Computed values

With PBEsol on HSE06 geometries, we obtain for interstitial N in wurtzite ZnO (space group P63mc) (charge +1, spin 1, about Cs symmetry, nucleus: O with 1 N at 1.25 Å and 2 Zn at 2.11 to 2.13 Å, 1.25 Å from the atom with the most spin) a ¹⁷O Fermi contact term of -11.0 MHz, an anisotropic part b of the ¹⁷O hyperfine interaction (A∥ = a_iso + 2b) of 24.7 MHz, a quadrupolar coupling constant χ of oxygen-17 of -6.60 MHz and a spin-up minus spin-down electron count in the atom's Voronoi cell of 0.553 electrons.

With r²SCAN, we obtain for a free-standing (110) slab, 0.46 nm thick, of TiSi2 (titanium silicide) (space group Cmcm) (8-atomic-layer slab with two Si-terminated surfaces, each cleaved 0.40 Å above the underlying Si layer) a density of states at the Fermi level of 0.657 states/(eV atom).

Calculations on a molybdenum interstitial in Si-I (charge +1, spin 1/2, about C3v symmetry, nucleus: Mo with 10 Si at 2.43 to 2.80 Å, part of the defect and with the most spin) with DD-PBE0 on HSE06 geometries (remark: sensitive to the k-mesh) yield a spin-up minus spin-down electron count in the atom's Voronoi cell of 0.305 electrons.

Calculations on the reaction Ru(dmbd)(CO)3 → Ru(dmbd)(CO)2* + CO* (Ru(dmbd)(CO)3 = tricarbonyl(2,3-dimethylbutadiene)ruthenium) at a full inhibitor layer of acetylacetone (enol) (bound by Hacac → C5H7O2* + ½ H2; 2.5 per nm²) on bare Ru(0001) (1.57 nm² cell) with optB88-vdW//r²SCAN+rVV10 (remark: not checked against measurements; the inhibitors move aside, over an unknown barrier) yield an E(adsorbed products) − E(separated reactants) of -1.01 eV.

Calculations on H abstraction from SiH3N(C(CH3)(NCH(CH3)2))(CH(CH3)2)* by the Ni-terminated δ-Ni2Si(100) surface (axes b < a < c) to form SiH2N(C(CH3)(NCH(CH3)2))(CH(CH3)2)* + H* with harmonic transition-state theory on RPBE//rev-vdW-DF2 (remark: it probably has a faster way to split) yield a log10 of the reverse rate constant in s⁻¹ at 300 °C, per site at unit coverages of 9.4 and a log10 of the reactive sticking probability at 300 °C of -1.0.

With r²SCAN-D4//ωB97X-D3(BJ), we obtain for the gas-phase dissociative ionization e⁻ + Al(nPr)Cl → Al(nPr) + Cl⁺ + 2 e⁻ (remark: not checked against measurements) an E_th (thermochemical, 0 K) of 17.06 eV.

Calculations on SiO adsorbed on Al-terminated θ-CuAl2(001) with rev-vdW-DF2 (remark: this method missed its lab check on binding energies) yield an adsorption free energy in the harmonic approximation at 200 °C and 10 Pa of -1.40 eV, an adsorption free energy in the harmonic approximation at 300 °C and 10 Pa of -1.14 eV and an adsorption free energy in the harmonic approximation at 400 °C and 10 Pa of -0.89 eV.

Calculations on the gas-phase ion-pair formation e⁻ + TiCpCl3 → TiCl3⁻ + Cp⁺ + e⁻ with B2GP-PLYP-D3(BJ)//ωB97X-D3(BJ) (remark: not checked against measurements) yield an E_th (thermochemical, 0 K) of 9.71 eV.

Calculations on one Ar atom in a-C:H (36 at.% H, C96H54) (energetically preferred site in one glass model, centered 2.35 Å from the nearest atom of the unperturbed network, closest approach Ar–H at 2.44 Å) with rev-vdW-DF2 on r²SCAN+rVV10 geometries (remark: not checked against measurements; the glass is a bond-switching model) yield a ΔE_sol (free gas → dissolved state, negative if exothermic) of 0.34 eV.

With r²SCAN+rVV10, we obtain for the 180° domain wall on the (11-20) plane in wurtzite SiC ({11-20} inversion domain boundary, biaxially strained by -4% in the plane normal to [0001]) (remark: not checked against measurements; small changes of the gap are unreliable) a calculated band gap E_g (of a single domain, on the supercell's k-mesh) of 2.05 eV, a calculated band gap E_g (with the walls, on the supercell's k-mesh) of 2.28 eV, a valence band maximum referenced to the monodomain VBM of -0.07 eV and a conduction-band edge shift relative to a single domain of 0.16 eV.

With r²SCAN-D4//ωB97X-D3(BJ), we obtain for the bimolecular gas-phase exchange Hf(CH3O)4 + BH3 → HfH(CH3O)3 + BH2OCH3 (remark: not checked against measurements) a ΔH_r(T = 298 K) of 4.5 kJ mol⁻¹.

Calculations on intermetallic YGa6 (space group P4/nbm) (r2SCAN-optimized geometry) with r²SCAN + Boltzmann transport with a constant mean free path (remark: this method missed its lab check; the bands' parts of the mean Hall coefficient nearly cancel, so unequal scattering could change even its sign; so anisotropic that a polycrystal's value can lie far from the mean) yield an apparent carrier density 1/(e·abs(⟨R_H⟩)) at 295 K of 1.87 ×10²² cm⁻³ and a ratio of Hall mobility to mean free path (in nm) at 295 K of 1.29 cm² V⁻¹ s⁻¹.